First-principles data

crystal, space group, system, method, largest Ga–ligand distance in the first coordination shell [Å], relative volume change [%]
LaZn2GaAl, Imm2, at 4 GPa, DFT (r2SCAN), 2.570, -4.431
Ta5Ga6, Cmmm, external pressure of 5 GPa, DFT (r2SCAN), 2.890, -2.782